Simulation summary

Crystal; Space group; Case; Method; Remark; Result
ordered MoVS3.5Te0.5; #156; neutral Vac_S (site 6 of 7), pure-element reservoirs, 36-atom supercell; r2SCAN; doubtful: it includes the strain energy of another functional's geometry; formation energy 1.3 eV
monoclinic Ga2S3; #9; Al_Ga (site 1 of 2), sublattice concentration 1/16; PET-OMat-S (machine-learned potential); -; substitution energy -1.0 eV
Ag-Cu compound Ag3Cu2; #129; (101) slab, film thickness 11.2 Å; r2SCAN+D3(BJ)-ATM; -; work function 4.2 eV
Li2ScMnS4 (lithium scandium manganese sulfide); #10; neutral Cu_i, 32-atom supercell; r2SCAN; -; "density of states within about 0.4 eV of the Fermi level 0.200 states/eV per atom; spin polarisation near the Fermi level 99.26 %; net spin moment of the cell 17 μB; largest spin moment on one atom 4.165 μB"
ordered Hg0.5Zn0.5S (010) surface; #33; film thickness 7.9 Å; LDA; doubtful: it includes the strain energy of another functional's geometry; surface energy 0.5 J/m2
H3Sn2PCO3Cl2; P-1; Ge substituting for P, 1 in 4; rVV10; -; "lattice constant a 4.668 Å; lattice constant b 6.223 Å; lattice constant c 13.61 Å; mean distance from the doped site to its 3 nearest neighbours 1.816 Å; change in volume per atom 1.030 %"
ZnSnBi2; I-42d; (110) surface, 4.6 Å film; r2SCAN; -; theoretical smallest direct gap 0.782 eV
ordered In0.4Ga0.6Sb; #22; Sn_Sb (next to 4 Ga and 2 Sb), sublattice concentration 1/15; PBEsol; -; density of states within about 0.4 eV of the Fermi level 0.407 states/eV per atom